Calculated properties

Within optB86b-vdW, the barium yttrium selenide BaY$_2$Se$_3$ in No. 164 is found to have a N(E) within ~0.2 eV of E$_F$ of 0.428 states/eV per atom. the rhodium aluminum germanide RhAl$_6$Ge$_2$ in No. 189 was studied in HSE06 hybrid DFT, where its N(E) within ~0.2 eV of E$_F$ equals 0.157 states/eV per atom. Within MS-PBEl, BaSrZnAg in F-43m is found to have a N(E) within ~0.2 eV of E$_F$ of 0.875 states/eV per atom and an average band velocity magnitude at E$_F$ of 4.522 10⁵ m/s. Within HSE06 hybrid DFT, Ca2Zn3 in P-3m1 is found to have a N(E) within ~0.2 eV of E$_F$ of 0.470 states/eV per atom. Ca2Os2Ge2C in C2/m (on the lattice of Ca2Fe2Ge2C) was studied in DFT (PBEsol), where its N(E) within ~0.2 eV of E$_F$ equals 0.346 states/eV per atom. Pb$_3$S$_2$SnTe$_2$ in No. 156 (at 6 gigapascals) was studied in DFT (PBEsol), where its N(E) within ~0.2 eV of E$_F$ equals 0.366 states/eV per atom. Within DFT (PBEsol), the Sr-Mg-Ag compound SrMgAg$_2$ in No. 166 is found to have a N(E) within ~0.2 eV of E$_F$ of 0.470 states/eV per atom, an average band velocity magnitude at E$_F$ of 7.342 10⁵ m/s, a Hill shear modulus of 19.33 GPa, a Hill-averaged Young's modulus of 49.50 GPa, an elastic constant C$_{11}$ of 82.08 GPa and an elastic constant C$_{12}$ of 36.21 GPa. Within LDA+SOC, AlTe in Fm-3m (+1.5% uniaxial strain along [001]) is found to have a N(E) within ~0.2 eV of E$_F$ of 0.453 states/eV per atom and an average band velocity magnitude at E$_F$ of 9.547 10⁵ m/s. Within DFT (PBEsol), the Ti-Ta-Co compound Ti$_4$TaCo$_3$ in No. 123 (-0.8% uniaxial deformation along [110]) is found to have a N(E) within ~0.2 eV of E$_F$ of 1.042 states/eV per atom, an E$_{strained}$ − E$_{unstrained}$ of 0.403 meV/atom and a uniaxial stress σ (positive in tension) of -1.077 GPa. the Nb-Ru-In compound NbRu$_2$In in No. 225 was studied in GW (G0W0 from PBEsol), where its N(E) within ~0.2 eV of E$_F$ equals 0.069 states/eV per atom. the Co-Ag-Sn compound CoAgSn$_4$ in No. 123 was studied in HSEsol, where its N(E) within ~0.2 eV of E$_F$ equals 0.479 states/eV per atom. S$_2$Se$_2$Sn$_3$Te$_2$ in No. 156 was studied in DFT-LDA, where its N(E) within ~0.2 eV of E$_F$ equals 0.323 states/eV per atom. the Ti-Zr-Ni compound Ti$_2$ZrNi in No. 123 was studied in HSE06 hybrid DFT, where its N(E) within ~0.2 eV of E$_F$ equals 0.681 states/eV per atom, its average band velocity magnitude at E$_F$ equals 3.388 10⁵ m/s, its Hill shear modulus equals 58.14 GPa, its Hill-averaged Young's modulus equals 151.6 GPa, its elastic constant C$_{11}$ equals 227.3 GPa and its elastic constant C$_{12}$ equals 79.07 GPa. Within OFR2, the Ta-Cr compound Ta$_3$Cr$_2$ in No. 166 is found to have a N(E) within ~0.2 eV of E$_F$ of 0.788 states/eV per atom. Within HSE06 hybrid DFT, the Ta-Nb compound Ta$_3$Nb$_4$ in No. 139 is found to have a N(E) within ~0.2 eV of E$_F$ of 1.139 states/eV per atom. Within revTPSS, the iron cobalt aluminum carbide FeCo$_2$AlC in No. 123 (-1% isotropic strain within the (100) plane) is found to have a N(E) within ~0.2 eV of E$_F$ of 0.503 states/eV per atom, an electron spin polarization in an energy window around E$_F$ of -4.18 % and a highest spin moment of any atom of 0.554 Bohr magnetons.